First-principles data

Cs2AgF4 (I4/mmm), (100) surface, 11.1 Å film by r2SCAN+SOC => computed E_gap 0.00 eV [measured: bulk Cs2AgF4 (phase not stated): optical gap = 2.2 eV (charge-transfer absorption, optical absorption)]
NaGeBiTe3 (P3m1) by HISS => computed E_gap 1.55 eV
RuMn4Ta (F-43m), ruthenium-site silver, substitution level 1/4 by PBEsol (remark: doubtful: the average over energy may be far from the value at the Fermi level itself, and can even change the other way) => N(E) within ~0.4 eV of EF 1.278 states/eV per atom
ZrTe, (110) film, about 10 Å thick by PBEsol => lattice constant a 6.935 Å, lattice constant b 8.231 Å, average nearest-neighbor distance 2.822 Å, distance between the outermost atomic planes 9.958 Å